Simulation summary

When NbC (Fm-3m) is measured, the mean surface energy is 2.35 J/m². Within PET-MAD-S 1.6 (machine-learned potential), the (10-10) face of NbC (#194) (slab thickness = 21.6 Å) is found to have a γ<sub>surf</sub> of 2.8 J/m².
Within DFT-PBE, the (1 0 0) face of alpha-As<sub>2</sub>Te<sub>3</sub> (#12) (slab thickness = 20.9 Å) is found to have an average nearest-neighbor distance of 2.741 Å, a separation of the film's two opposite outermost atomic planes of 21.17 Å and a minimum nearest-neighbour distance of 2.658 Å.
Ti<sub>3</sub>Pd<sub>5</sub> (#123) was studied in AM05, where its density of electronic states g(E) within roughly 0.4 eV on either side of the Fermi level equals 0.772 states/eV per atom.
Within revPBE, the (0001) face of Li<sub>3</sub>Ga<sub>2</sub> (#166) (slab thickness = 9.2 Å) is found to have a γ<sub>surf</sub> of 1.6 J/m².
Within DFT-PBE, the (0 1 0) face of TiPdSi<sub>2</sub> (#11) (slab thickness = 7.0 Å) is found to have a density of electronic states g(E) within roughly 0.2 eV on either side of the Fermi level of 0.601 states/eV per atom.
A slab cut parallel to the (001) plane of HfC (thickness ~12 Å, Zr replacing the outermost Hf atoms) was studied in DFT-PBEsol, where its calculated bandgap energy equals 0.0 eV.
Within DFT-PBEsol, AlInO<sub>3</sub> (#155) is found to have a static k value of 13.
Within DFT-PBE, the (11-20) face of Ti<sub>2</sub>NBr (#187) (slab thickness = 4.6 Å) is found to have a calculated bandgap energy of 0.0 eV.
The (1 0 0) face of Mn<sub>2</sub>Au<sub>5</sub> (#12) (slab thickness = 9.0 Å) was studied in PET-OMat-S (machine-learned potential), where its γ<sub>surf</sub> equals 1.1 J/m².
Within PBE+D3(BJ), InGa2Al2Sb5 (R3m) (remark: doubtful: the gap is so narrow that the bands may be crossed or inverted) is found to have a calculated minimum direct band gap of 0.106 eV.
The (1 0 0) face of RuPt (#31) (slab thickness = 5.4 Å) was studied in DFT-r2SCAN, where its work function Φ equals 5.0 eV.
Cd2Al4S7O (R3m) was studied in DFT-r2SCAN, where its calculated bandgap energy equals 1.4 eV.
Within SevenNet-0 (machine-learned potential), Ti5NbRu6 (I4/mmm) is found to have a bulk elastic modulus of 215 GPa.
Within DFT (LDA), the (11-20) face of ordered Ga<sub>0.4</sub>Al<sub>0.6</sub>As (#8) (slab thickness = 4.0 Å) is found to have a calculated bandgap energy of 1.9 eV.
Within DFT-PBE, Sc<sub>3</sub>Cu<sub>2</sub>Ru (#164) is found to have a Drude ħω_p (c-axis component) of 4.974 eV, a ρ<sub>0λ</sub> averaged over transport directions of 10.43 10⁻¹⁶ Ω m², a bulk resistivity × MFP, basal plane of 10.87 10⁻¹⁶ Ω m², a (ρλ)_c of 9.642 10⁻¹⁶ Ω m², an excess enthalpy over a mechanical mixture of Pm-3m ScRu and Pm-3m ScCu of -38.08 meV/atom and a ν<sub>H</sub> of 0.316.
Within DFT (LDA), substitutional Cu on the Pb site (CuPb) (site 3 of 3) in Pb<sub>6</sub>S<sub>5</sub>Se (#164) (doped with 5.56% copper) (remark: doubtful) is found to have a total magnetic moment per cell of 0.001 μ_B and a maximum site-projected spin moment of 0.000 μ_B.